Simulation summary

r2SCAN with HSE06 band edges run on cubic CaF2 in Fm-3m, indium atom occupying a calcium lattice site (In_Ca) (remark: the host's gap may be too narrow; this method missed its lab check) finished: charge-state transition level (+1/-1) referenced to the VBM = 6.16 eV, charge-state transition level (+1/-1) under the CBM = 3.29 eV
ωB97M-V/C-PCM//B3LYP-D4 run on Sc–O bond scission in Sc(OH)F(H2O)-OSc(OH)2(H2O), a molecular model of Sc2O3, via acidic hydrolysis with H3O⁺ in water, 3 further explicit waters, etchant at 1 mol/L, hydrolysis (remark: this method missed its lab check; the change with temperature is unreliable; the metal has fewer neighbors than in many solids, so may react far more easily than its film; the metal may hold too few waters; ωB97M-V's barriers on metals are below measured ones; forms with a further bridge, which can be much lower, were left out) finished: log10 of the pseudo-first-order Eyring rate constant per bond in s⁻¹ at 80 °C and 1 mol/L etchant = 1.6, log10 of the pseudo-first-order Eyring rate constant per bond in s⁻¹ at 160 °C and 1 mol/L etchant = 3.4
r2SCAN+rVV10 run on scandium-doped HfO2, monoclinic P21/c polymorph, 6.25% cation-site substitution, 1.56% of O sites vacant as compensation, clamped to the polar phase's (111) plane at -2% biaxial strain, in its own lowest orientation, one quasi-random Hf30Sc2O63 cell (remark: the monoclinic phase is strongly distorted) finished: mean Bader charge on Sc atoms = 2.11 e, mean Bader charge on Hf atoms = 2.72 e, mean Bader charge on O atoms = -1.36 e
HSE06 (partly with r2SCAN force constants) + T-matrix and Boltzmann transport run on 4H-SiC in P63mc, Na on Si's site, 4H polytype, quasi-cubic (k) Si site, neutral, 3 unpaired electrons, 1e20 defects/cm³, averaged over directions (remark: the same calculation in r2SCAN missed its lab check; leaves out scattering by the defect's spin or reorientation; the change in the bonds probably reaches beyond the atoms calculated; from a small supercell, whose images affect the defect strongly) finished: 300 K lattice thermal conductivity with phonon MFPs boundary-limited to 20 nm = 24.0 W m-1 K-1, 300 K lattice thermal conductivity with phonon MFPs boundary-limited to 100 nm = 49.2 W m-1 K-1, 300 K lattice thermal conductivity with phonon MFPs boundary-limited to 1000 nm = 85.9 W m-1 K-1
r2SCAN with HSE06 band edges run on zinc-blende GaAs in F-43m, iridium atom occupying a gallium lattice site (Ir_Ga) (remark: unreliable, as a larger cell changes the relaxation energy greatly) finished: mean phonon energy ħω for electron capture at q = +1 = 20 meV
ωB97M-V run on gas-phase reaction Se(NEt2)2 + NH3 → Se(NH2)(NEt2) + HNEt2 (remark: not checked against measurements; the barrier from the reactants' complex may be much higher) finished: ΔH‡ (298 K), one step, relative to separated reactants = 138.0 kJ mol⁻¹, single-step activation free energy from separated reactants at 298 K and 1 bar = 186 kJ mol⁻¹, single-step activation free energy from separated reactants at 500 K and 1 bar = 219 kJ mol⁻¹, single-step activation free energy from separated reactants at 700 K and 1 bar = 252 kJ mol⁻¹, entropy of activation at 298 K and 1 bar (elementary step, from separated reactants) = -160 J/(mol K)
r2SCAN+rVV10 run on periodic (001) heterostructure of rutile-structured TiO2 and SnO2, 1 and 3 cation planes in turn, stress-free, space group Cmmm, the ideal rutile cell's axes a ≤ b (remark: this method missed its lab check; undoped rutile TiO2 comes out much too soft) finished: wavenumber of the soft transverse optical phonon polarised along a = 231 cm^-1, b-axis soft-mode frequency = 231 cm^-1, soft-mode frequency (E ∥ c) = 147 cm^-1, fractional soft-mode contribution to ε_ion along a = 0.27, relative contribution of the soft mode to the lattice dielectric constant along b = 0.27, fractional soft-mode contribution to ε_ion along c = 0.13
r2SCAN+rVV10 run on graphene-supported Fe_4 cluster, lowest flat-lying form finished: shortest intracluster Fe–Fe distance = 2.18 Å, d_min(C_surf) = 2.23 Å, Σq_Bader over the cluster atoms = 1.23 e, total Hirshfeld spin moment of the cluster = 13.0 μB, cluster–substrate binding energy excluding the relaxation of the detached cluster (positive = bound) = 1.40 eV